Computed values

Crystal  Method  Remark  Eth (thermochemical, 0 K) [eV]
gas-phase EI fragmentation pathway MoCl(NH2) + e⁻ → [MoCl]⁺ + NH2 + 2e⁻  r2SCAN-D4//ωB97X-D3(BJ)  not checked against measurements  11.60